First-principles data

## Ir<sub>4</sub>RhY<sub>2</sub>B<sub>4</sub> in Fmmm
r2SCAN results
density of states at the Fermi level: 0.30 per eV per atom

## Li<sub>4</sub>NaF<sub>6</sub> in Cmcm
r2SCAN results
density of states at the Fermi level: 0.46 per eV per atom

## Ga<sub>2</sub>Ir<sub>3</sub>La<sub>5</sub> in I2<sub>1</sub>3
r2SCAN results
density of states at the Fermi level: 1.12 per eV per atom

## Zr4ZnGaN2 in P-6m2
r2SCAN results
density of states at the Fermi level: 0.35 per eV per atom

## Cu2InSn in Pmm2
r2SCAN results
density of states at the Fermi level: 0.38 per eV per atom

## SnGe5Te7 in Cmc21
r²SCAN+rVV10 results
density of states at the Fermi level: 0.53 per eV per atom

## Cr<sub>2</sub>Ti<sub>2</sub>C<sub>3</sub> in C2/m
r2SCAN results
density of states at the Fermi level: 0.44 per eV per atom

## Ba3CaPt in Pm-3m
r2SCAN results
density of states at the Fermi level: 0.64 per eV per atom